Ga3CuTa2 (P63/mmc), compare: mixture; RPBE against the same mixture relaxed again; RPBE energy relative to the mixture of competing phases: 5 meV atom⁻¹
W3Ti (Fm-3m), compare: mixture; RPBE against the same mixture relaxed again; RPBE energy relative to the mixture of competing phases: 29 meV atom⁻¹
Ni2YGe3 (I4/mmm), compare: mixture; RPBE against the same mixture relaxed again; RPBE energy relative to the mixture of competing phases: 8 meV atom⁻¹
Sc6GeS5 (C2/m), compare: mixture; RPBE against the same mixture relaxed again; RPBE energy relative to the mixture of competing phases: 8 meV atom⁻¹
In2Co3O8 (C2/m), compare: mixture; RPBE against the same mixture relaxed again; RPBE energy relative to the mixture of competing phases: 0.0 meV atom⁻¹
mullite-type Fe4Bi2O9, compare: mixture; RPBE against the same mixture relaxed again; RPBE energy relative to the mixture of competing phases: -50 meV atom⁻¹
BiAgTe (C2/m), compare: mixture; RPBE against the same mixture relaxed again; RPBE energy relative to the mixture of competing phases: 55 meV atom⁻¹
Pd3Se4 (Fd-3m), compare: mixture; RPBE against the same mixture relaxed again; RPBE energy relative to the mixture of competing phases: 27 meV atom⁻¹